DFT results

| Compound | Space group | System | expt. | Functional | Remark | Result |
|---|---|---|---|---|---|---|
| triclinic SrBi2HfS5O | P1 | - | - | DFT-PBEsol | - | hole mass (harmonic mean over directions) 0.741 m_e; energy of mixing from SrBi2HfO6 and SrBi2HfS6 in the R3 structure -6.899 meV/atom |
| chalcopyrite silver indium disulfide | - | niobium substituting for silver (Nb_Ag), 1 in 8 | undoped AgInS2 (chalcopyrite, I-42d): band gap 1.87 eV (300 K) | mBEEF | doubtful: the moment doesn't fit the electron count, so bands are partly filled on this k-mesh | computed widest gap near the Fermi level 0.640 eV; computed gap between filled and empty levels 0.000 eV |
| tetragonal La9Ga4 | I4/m | - | - | r2SCAN+D3(BJ)+SOC | doubtful: it includes the strain energy of another functional's geometry | energy of formation -0.5 eV/atom |
| (100) tetragonal SrPdAuAs2 surface | P4/nmm | 4.5 Å film | - | vdW-DF3-opt1 | doubtful | work function 4.1 eV |
| monoclinic ordered Si0.5Ge2.5C2 | Cm | - | - | DFT-PBEsol | - | computed band gap 0.0 eV |
| TlCO2H | - | (001) film, about 9 Å thick | - | DFT-PBEsol | - | lattice constant a 6.839 Å; lattice constant b 7.891 Å; height between the outermost atoms 7.504 Å |
| Nb12MoAl3 | Pmmm | - | - | r2SCAN+SOC | - | density of states within about 0.4 eV of the Fermi level 0.947 states/eV per atom |
| trigonal Ta2Nb2CN3 | P-3m1 | oxygen substituting for nitrogen (O_N) (next to 6 Ta), 8.33% O | - | DFT-r2SCAN | - | lattice constant a 3.079 Å; lattice constant c 10.84 Å; mean distance from the doped site to its 6 nearest neighbours 2.387 Å; change in volume per atom 0.721 % |